With B3LYP, we obtain for Na2CuCaYS4 in P-42m a calculated energy gap of 3.2 eV.

With r²SCAN, we obtain for Cu3NbSe3Te in R3m, #160 an a of 8.192 Å and a lattice parameter c of 9.769 Å.

With r²SCAN, we obtain for rock-salt thorium monocarbide in Fm-3m, #225 a calculated energy gap of 0.0 eV. Measurements on it find a band gap of 0 eV (a metal, no gap).

With r²SCAN, we obtain for Al2YBiO6 in Cm, #8 a formation energy of -2.9 eV/atom.

Calculations on WMo2SSe5 in Cm, #8 with r2SCAN+D3(BJ) yield a harmonic mean of the directional hole effective masses of 0.836 m0.

With GGA-PBEsol, we obtain for the CrRuIrGa (110) surface in F-43m, #216 (d_slab = 10.5 Å) (remark: not the ground state) a surface energy σ of 2.5 J m-2.

With HSE, we obtain for neutral Vac_O (site 2 of 3) in ordered Sr0.75Ca0.25FeO3 in P4/mmm, #123 (40-atom cell, μi = μi(pure element)) (remark: doubtful: it includes the strain energy of another functional's geometry) a formation enthalpy of 0.1 eV.

With HSE, we obtain for the CaAl4 (100) surface in I4/mmm, #139 (d_slab = 8.6 Å) a workfunction of 3.9 eV.

With PET-OMat-S (machine-learned potential), we obtain for P_S (site 2 of 4) in ordered HfSSe0.5Te0.5 in P1, #1 (on 1 of 8 sublattice sites) (remark: doubtful: it includes the strain energy of another functional's geometry) a substitutional energy of 2.2 eV.

Calculations on HfGe6C7 in Imm2, #44 with r²SCAN yield an electron effective mass m* of 0.38 m0.

Calculations on Co2AgCu4 in R3m, #160 with GGA-PBEsol yield an a of 2.562 Å and a lattice parameter c of 44.12 Å.

Calculations on neutral Vac_P in FePSe in P2_1/c, #14 (48-atom cell, μi = μi(pure element)) with r2SCAN+rVV10 (remark: doubtful: it includes the strain energy of another functional's geometry) yield a formation enthalpy of -2.2 eV.

Calculations on S substituting for Te in Pd2Te3 in R-3c (1 in 18) with MS-PBEl (remark: doubtful: it includes the strain energy of another functional's geometry) yield a substitutional energy of 0.7 eV.

Calculations on Fe_Ni in trirutile-type nickel tantalate (on 1 of 4 sublattice sites) with r²SCAN yield a net μ_spin per cell of 10 μB and a largest on-site spin moment of 3.680 μB.

Calculations on Bi2Sb4Se3Te6 in P3m1, #156 with GGA-PBEsol yield a calculated E_LUMO − E_HOMO of 0.193 eV.

Calculations on the (101) surface of RhCu in I41/amd (9.9 Å film) with mBEEF (remark: doubtful: it includes the strain energy of another functional's geometry) yield a surface energy σ of 1.8 J m-2.

Calculations on Pd6AgZn2 in Fmmm, #69 with r2SCAN-L yield an average DOS within approximately ±0.2 eV of the Fermi level of 0.493 states/eV per atom.

Calculations on the (11-20) surface of MgCdZn3Te5 in R3m (6.6 Å film) with vdW-DF2 (remark: doubtful: it includes the strain energy of another functional's geometry) yield a surface energy σ of 0.3 J m-2.

With r²SCAN, we obtain for Sn4SO2Se3Te2 in Pm (remark: doubtful: it includes the strain energy of another functional's geometry) an enthalpy of mixing ΔH_mix from the Pm end members Sn4S3Se3Te2 and Sn4O3Se3Te2 of 14.15 meV/atom.

Calculations on Ga6AlN7 in R3m, #160 with SCAN yield a calculated maximum gap around the Fermi energy of 2.283 eV and a calculated E_LUMO − E_HOMO of 2.283 eV.

With r2SCAN+D3(BJ), we obtain for ordered NbWS2.5Te1.5 in Cm, #8 an average DOS within approximately ±0.4 eV of the Fermi level of 0.450 states/eV per atom.

Calculations on the KClF2 (11-20) surface in R-3m, #166 (d_slab = 13.0 Å) with LDA yield an electron affinity (EA) of 3.4 eV.

Calculations on the LaZnAl (110) surface in C2/m, #12 (d_slab = 15.8 Å) with BLYP yield a workfunction of 2.4 eV.

Calculations on InGaSSe in C2/m with r2SCANh yield a calculated maximum gap around the Fermi energy of 1.913 eV and a calculated E_LUMO − E_HOMO of 1.913 eV.